First-principles data

Compound	Space group	Case	Method	Remark	Result
Zr₂TaNbO₈F₂	P2	-	HSE06	-	shortest distance from Zr to its first shell of neighbours 2.020 Å; longest distance from Zr to its first shell of neighbours 2.401 Å
BaCa₂MgSi₂O₈	P3̄	-	SevenNet-l3i5 (machine-learned potential)	-	lowest optical phonon at the zone centre (negative if imaginary) 73.87 cm⁻¹
GeSi3	P2/m	-	optB88-vdW	-	volume 21.2 Å³/atom
LiAgF₂	P6₃/mmc	-	evGW0@r²SCAN	-	theoretical smallest direct gap 4.959 eV
HfZrAg	I4mm	-	PBEsol	-	elastic Debye temperature 267.5 K
TiSnTaSe₆	P3m1	(101̄0) biaxial strain, ε = -2%	HSE06+D3(BJ)	-	density of states within about 0.2 eV of the Fermi level 0.235 states/eV per atom; energy relative to the unstrained cell 6.241 meV/atom; mean in-plane stress, positive in tension -2.424 GPa
ZnSc₂SnN₄	I4̄	-	r²SCAN+D3(BJ)	-	theoretical smallest direct gap 3.032 eV
Cs₂ZnCl₅	P4/mmm	-	r²SCAN+SOC	-	formation energy -1.60 eV/atom
ZnTe	P6₄22	+6.75% [0001]/[11̄00] shear strain	bond-order (force field)	doubtful: it relaxed to a cell whose proportions differ from the given one's by over 8%	energy relative to the unstrained cell 9.199 meV/atom; shear stress 1.767 GPa
Pd₅Sn	R32	-	PBEsol	-	density of states within about 0.2 eV of the Fermi level 0.639 states/eV per atom; shear modulus (Hill average) 51.83 GPa; Young's modulus (Hill average) 142.4 GPa; elastic constant C11 271.3 GPa; elastic constant C12 167.1 GPa; elastic constant C13 131.4 GPa
In₂Al₂N₃P	Cm	+1.5% [001] uniaxial strain	r2SCAN	-	volume 15.2 Å³/atom
W₂GeSi₃	Amm2	-	MS-PBEl	-	formation energy -0.19 eV/atom
NbW	Fd3̄m	-	HSE06	-	theoretical band gap 0.00 eV
W₅Nb₃	P4̄m2	at the lattice parameters of W₅Mo₃	r²SCAN+SOC	doubtful	density of states within about 0.2 eV of the Fermi level 0.744 states/eV per atom
AsNbO₄	I4₁/a	-	SevenNet-0 (machine-learned potential)	-	volume 12.2 Å³/atom
TiMnCoSn	F4̄3m	(001)-plane biaxial strain: +3%, cell clamped out of plane	HSE06	without LO-TO splitting	highest zone-center phonon 273 cm-1